Computed values

Within PBEsol on HSE06 geometries, the Nb-In pair (Nb_Sn–In_Sn) in rutile SnO2 (P42/mnm) (charge +1, spin 1/2, about Cs symmetry, nucleus: Sn with 6 O at 2.01 to 2.18 Å, 2.18 Å from the atom with the most spin) (remark: the isotropic part lacks core polarization) is found to have an isotropic ¹¹⁹Sn hyperfine coupling a of 125 MHz and an axial ¹¹⁹Sn hyperfine coupling b (A∥ = a + 2b) of 3.14 MHz.